{"compound": "Hg3STe2", "space_group": "P1", "method": "MACE-MPA-0 (machine-learned potential)", "remark": "doubtful: a label or description may not fit the structure that was computed", "total energy with respect to the C2 configuration with 38% unlike-atom pairs [meV per atom]": -1.940}